Simulation summary

Formula & Symmetry & Case & Method & Remark & Result \\
\hline
4H-SiC & - & oxygen–vacancy complex (O$_{\mathrm{C}}$–V$_{\mathrm{Si}}$), C_h–Si_k site pair, total magnetization 2 μ_B (q = 0) and 1 μ_B (q = -1) & r²SCAN & such values missed their lab check & emission width at 0 K (electron capture at charge 0) 0.33 eV; emission width at 0 K (hole capture at charge -1) 0.36 eV \\
baddeleyite-type HfO$_2$ & - & hafnium vacancy (V$_{\mathrm{Hf}}$), spin-polarized, total moment 1 μB at charge state -1 and 0 μB at charge state -2, not the lowest-energy structure but a metastable one at charge state -1 & DD-r2SCAN & one charge is never the lowest (negative U); the host also self-traps holes; such values missed their lab check & emission width at 0 K (hole capture at charge -2) 0.53 eV \\
β-Si3N4 & P63/m & Sc on Si's site, net spin 1 μB at charge 0 and 0 μB at charge -1 & DD-r2SCAN & such values missed their lab check & emission width at 0 K (electron capture at charge 0) 0.66 eV \\
monoclinic ZrO$_2$ & P2$_1$/c, No. 14 & substitutional tungsten on the zirconium site (W$_{\mathrm{Zr}}$), N↑ − N↓ equivalent to 0 μB at q = +2 and 1 μB at q = +1 & DD-r2SCAN & such values missed their lab check & emission width at 0 K (electron capture at charge +2) 0.58 eV \\
wurtzite GaN & - & substitutional rhodium on the gallium site (Rh$_{\mathrm{Ga}}$), N↑ − N↓ equivalent to 1 μB at q = +1 and 2 μB at q = 0 & r²SCAN & such values missed their lab check & emission width at 0 K (electron capture at charge +1) 0.41 eV; emission width at 0 K (hole capture at charge 0) 0.38 eV \\
diamond cubic Si & Fd-3m & Sb on Si's site next to Se on Si's site, net spin 0 μB at charge +1 and 1 μB at charge 0 & HISS & it has rearranged away from the named sites; such values missed their lab check & emission width at 0 K (hole capture at charge 0) 0.08 eV \\
alpha-quartz SiO2 & P3221 & vanadium (V, which isn't a vacancy) on Si's site, net spin 0 μB at charge +1 and 1 μB at charge 0 & DD-r2SCAN & such values missed their lab check & emission width at 0 K (electron capture at charge +1) 0.73 eV; emission width at 0 K (hole capture at charge 0) 0.70 eV \\
α-Al2O3 & R-3c & Ga on Al's site, net spin 1 μB at charge -1 and 0 μB at charge -2 & HSE06 & one charge is never the lowest (negative U); such values missed their lab check & emission width at 0 K (hole capture at charge -2) 0.70 eV \\